DFT results

| compound | symmetry | case | theory | volume [Å3/atom] |
|---|---|---|---|---|
| orthorhombic S4SnTi | Imma, no. 74 | under an applied pressure of 1 GPa | PBE | 22.1 |
| rhombohedral MgO2Zn | R3m, no. 160 | under an applied pressure of 6 GPa | PET-MAD-S 1.6+D3(BJ) (machine-learned potential) | 11.2 |